Computed values

[optB86b-vdW] MoSSe homobilayer with atomic sequence Se-Mo-S-S-Mo-Se from the bottom, on the sliding pathway from AbA BcB to AbA CaC, with +4% biaxial strain applied, stacking notation starts at the bottom, capitals mark anions (remark: the same calculation in r2SCAN+rVV10 missed its lab check; sensitive to the choice of valence shells): width of a shear domain wall (Frenkel-Kontorova model) = 3.28 nm
[r2SCAN + spin-orbit coupling] MoB-type tungsten monoboride (remark: not checked against measurements): Fermi surface area summed over both spins = 28.1 Å⁻², mean Fermi velocity = 7.26 ×10⁵ m/s, density of states at the Fermi level = 0.283 states/(eV atom)
[optB88-vdW//rev-vdW-DF2] Al(CH3)I2 adsorbed on Al-terminated D023-ZrAl3(110) (remark: the same calculation in rev-vdW-DF2 missed its lab check on binding energies; some starts fell apart, so it may be short-lived): harmonic free energy of adsorption at 10 Pa (200 °C) = -0.57 eV, harmonic free energy of adsorption at 10 Pa (300 °C) = -0.28 eV, harmonic free energy of adsorption at 10 Pa (400 °C) = -0.01 eV
[r2SCAN] indium gallium oxide (amorphous, 3 In per 1 Ga), O atom (bonded to 3 In; 3.29 Å from the defect) at an O vacancy (charge +2; the missing O was bonded to 2 In and 1 Ga; nearest metals Ga at 2.1 Å, In at 2.5 Å, In at 2.7 Å, In at 3.1 Å and In at 3.2 Å) (remark: not checked against measurements; a learned potential made the glass; without the cell's charged background, about 0.2 eV higher per unit of positive charge; with the core hole its sign may differ): initial-state O 1s binding-energy shift (relative to its element's mean in the defect-free film) = -0.45 eV, initial-state O 1s binding-energy shift (relative to the same atom without the defect) = 0.11 eV
[HSE06 (relaxed in HSE06) + transition-state theory with r2SCAN prefactors] hydrogen interstitial (H_i) in a-In-Ga-Zn-O with In:Ga:Zn = 4:1:1, independent structural model 1 with 174 atoms (remark: a learned potential made the glass; the activation energy is too high, to judge by measurements): log10 of the diffusivity's Arrhenius prefactor in cm²/s (charge +1, 100 to 400 °C) = -0.8
[r2SCAN+rVV10] amorphous InGaZnO4 with a surface OH density of 6.9 nm⁻², band of the Ga-O stretch of OH bonded to Ga (mixed with the bend of OH bonded to two Zn; the lower in wavenumber of 2 such; 2 modes per cell) at the reacting site before the step O-H* + MoO2Cl2 → O-MoO2Cl* + HCl, supercell cross-section 1.2 nm² (remark: such values missed their lab check in r2SCAN+rVV10; one small patch, and a learned potential made the glass): harmonic wavenumber (intensity-weighted mean) = 618 cm-1, harmonic wavenumber with D in place of H = 523 cm-1
[rev-vdW-DF2] ring opening of adsorbed cyclo[CH(CH3)CH2N(CH3)2SiHO] to SiHOCH(CH2N(CH3)2)(CH3)* on Ni(111) (remark: this method missed its lab check; only an estimate, as no saddle converged): activation barrier from the adsorbed reactant = 0.41 eV
[ωB97M-V//ωB97X-D3(BJ)] gas-phase dissociation SbH2(OSiMe3) → SbH(OSiMe3) + H (remark: not checked against measurements): bond dissociation energy at 0 K = 2.69 eV
[DD-r2SCAN] rutile GeO2 (P42/mnm), N on O's site, net spin 1 μB at charge +4 and 0 μB at charge +3, in a metastable form at charge +3 (remark: it has rearranged away from the named sites; the same atoms are lower as another defect; one charge is never the lowest (negative U); such values missed their lab check): relaxation energy (charge +4, from the geometry of charge +3) = 1.64 eV, Huang Rhys factor (charge +4, from the geometry of charge +3) = 37, effective phonon energy (charge +4, along the +4/+3 configuration coordinate) = 39 meV, relaxation energy (charge +3, from the geometry of charge +4) = 1.98 eV, Huang Rhys factor (charge +3, from the geometry of charge +4) = 36, effective phonon energy (charge +3, along the +4/+3 configuration coordinate) = 51 meV
[DD-r2SCAN] 4H-carborundum (P6_3mc), (Mg(Si) + Si(C)) complex, kk configuration on the C and Si sublattices, M = 2 μ_B (q = +2) and 1 μ_B (q = +1), metastable structure at q = +1 (remark: one charge is never the lowest (negative U); it has rearranged away from the named sites; such values missed their lab check): vertical emission energy if radiative (electron capture at charge +2) = 0.95 eV, vertical photoionization energy (electron release from charge +1) = 1.69 eV, vertical emission energy if radiative (hole capture at charge +1) = 1.81 eV, vertical photoionization energy (hole release from charge +2) = 2.56 eV
[HSE06 ΔSCF on r2SCAN+rVV10 geometries] clean (100) surface of germanium with p(2×2) ordering of buckled dimers, N atom (bonded to 3 Si, and to Ge of the surface) of intact adsorbed trisilylamine, surface concentration Γ = 0.78 nm⁻² (remark: its lab check passed, but had no case like this; at best metastable, as a reacted form is lower): core-level N 1s binding energy (from the vacuum level of the adsorbate-free surface, calibrated to one measured line) = 403.57 eV
[RPBE//rev-vdW-DF2] the reaction Al(C2H5)(acac)* → Al(C2H5)* + acac* on Al/Cu-terminated θ-CuAl2(101), acac: acetylacetonate (remark: this method puts whole depositions too far uphill): reaction energy (each species adsorbed separately) = 0.20 eV
[rev-vdW-DF2] the reaction AlH(CH3)2* → AlH(CH3)* + CH3* on Al/Sc-terminated Al3Sc(111) precovered with 2.5 Me-amd per nm², 2.03 nm² cell, Me-amd: N,N'-dimethylacetamidinate (remark: this method missed its lab check on clean surfaces' barriers; the barrier may be too high, as the path starts above the reactants' lowest state; the surface itself rearranges; the layer rearranges into a higher form than its reference, and a lower one may exist; the clean surface's cell may differ in width): energy of the transition state less that on the clean surface, both relative to the gas = 0.36 eV
[r2SCAN+rVV10] (10-10) face of AlN whose topmost Al atoms each carry one OH and whose topmost N atoms each carry one H, band of the O-H stretch of hydrogen-bonded OH bonded to Al and Hf (one mode per cell) at the reacting site after the step O-H* + Hf(NMe2)4 → O-Hf(NMe2)3* + HNMe2, supercell cross-section 0.9 nm² (remark: noisy force constants; the product may have lower forms; rough for a hydrogen-bonded group): anharmonic wavenumber (Morse estimate) = 3309 cm-1
[r2SCAN-D4//ωB97X-D3(BJ)] gaseous Re(OOH)Cl4 (remark: the singlet is spin-contaminated, so the true gap may be twice this; strong spin-orbit coupling is left out): energy of the singlet relative to the triplet = 32.5 kJ/mol
[B3LYP-D4/C-PCM] third transition state in the aqueous cleavage of the Si-N bond of Si(OSiH3)(NH2)2-NHSiH3 (a cluster model of silicon oxynitride) by HF2⁻ with NH4⁺, 3 further explicit waters, etchant at 1 mol/L, its parts already together, associative path; at this point: Si-F forms: Si-N distance (bond to the leaving group) = 1.712 Å, magnitude of the imaginary frequency = 64 cm-1, Si-F distance (forming bond) = 2.792 Å, angle between the forming bond and the bond to the leaving group = 177 degrees